Computed values

* CaPtAl4 (space group Cmcm), (110) surface, 4.0 Å film: DFT-r2SCAN surface energy 1.30 J/m²
* CuCNS (space group P63mc, No. 186), Cu-site Te, site fraction 1/8: MACE-MPA-0+D3(BJ) (machine-learned potential) substitution energy 1.70 eV
* Cs5HBr4(001) (space group I4/mmm, No. 139), 17.6 Å thick film: DFT-PBEsol calculated smallest direct gap 2.939 eV
* Ca3W2N6, (101) surface slab, ≈8-Å-thick layer, indices in the ordered crystal's lattice basis: DFT-r2SCAN ionization potential 4.45 eV
* NbCoAl (space group Pnma), (010) surface, 3.9 Å film: DFT-HSE06 calculated band gap 0.00 eV
* TlNiGaF6 (space group P312, No. 149), neutral native Ni interstitial, 27-atom host supercell: DFT-PBEsol (remark: doubtful) calculated widest gap near the Fermi level 0.932 eV
* KCdSbCl6 (space group P312): DFT-HSE06 volume 31.8 Å³ per atom
* Sr2FeAlO6 (space group P4/mmm, No. 123), Al-site Si, site fraction 1/4: DFT-r2SCAN (remark: doubtful) density of states within about 0.4 eV of the Fermi level 0.236 states/eV per atom, spin polarisation near the Fermi level -14.06 %, net spin moment of the cell 14.46 μB
* Hg3SeTe2(100) (space group I-4m2, No. 119), 6.8 Å thick film: HSE03 electron affinity 4.19 eV
* SrRuSi2(010) (space group P21/m, No. 11), 8.1 Å thick film: DFT-HSE06 calculated band gap 0.00 eV
* Mn2Co3NiAu2N (space group Fmm2): optB88-vdW (remark: doubtful: it includes the strain energy of another functional's geometry) energy of mixing from Mn2Ni4Au2N and Mn2Co4Au2N in the I4/mmm structure 5.919 meV/atom
* KAlTi2O6 (space group C2/c, No. 15): DFT-PBEsol bulk modulus 75 GPa
* GeBi2Se4 (space group R3m, No. 160), two-dimensional crystal, 1-layer-thick film: r²SCAN+rVV10 cleavage energy 0.34 J/m²
* full-Heusler NbNi2Sn, neutral vacant Ni site, 32-atom host supercell: HISS density of states within about 0.4 eV of the Fermi level 0.340 states/eV per atom
* Y2GaSi2 (space group P4/mbm), neutral Si-on-Ga antisite, 30-atom cell, from the pure elements: DFT-r2SCAN formation energy 0.63 eV
* GaAlTeSe (space group P3m1, No. 156), neutral Te on the Se site (site 1 of 4), 48-atom host supercell: vdW-DF3-opt2 calculated widest gap near the Fermi level 0.630 eV, calculated gap between filled and empty levels 0.630 eV
* chalcopyrite cadmium tin diarsenide (space group I-42d, No. 122), Sn-site Ni, site fraction 1/8: DFT-PBEsol substitution energy 1.25 eV
* Sc2BiSbTe6 (space group Cm), sheet, 2 layers: r²SCAN+rVV10 (remark: doubtful) electron affinity 4.50 eV
* tristrontium tungstate (Sr3WO6) (space group P21/c, No. 14): DFT-PBEsol calculated widest gap near the Fermi level 3.077 eV, calculated gap between filled and empty levels 3.077 eV
* Nb6Zn2Mg3In (space group I4mm, No. 107): DFT-r2SCAN density 6.767 g/cm³, mean distance to the nearest neighbour 2.817 Å, lattice constant a 4.019 Å, lattice constant c 26.61 Å, mean distance from In to its 12 nearest neighbours 2.994 Å, mean distance from Mg to its 12 nearest neighbours 3.017 Å
* Sr5Ga2Sn (space group Fmmm, No. 69), neutral vacant Ga site, supercell size: 32 atoms, reference: pure elements: DFT (LDA) (remark: doubtful: it includes the strain energy of another functional's geometry) formation energy 1.33 eV
* Hg3SSe2 (space group Cmc21, No. 36): DFT-PBEsol volume 27.8 Å³ per atom
* TiIrAu (space group C2/m), (100) surface, 17.4 Å film: r²SCAN+SOC density of states within about 0.2 eV of the Fermi level 0.702 states/eV per atom
* Si2CN4 (space group Pc, No. 7), Si-site Pd, site fraction 1/8: WC calculated widest gap near the Fermi level 2.239 eV, calculated gap between filled and empty levels 0.293 eV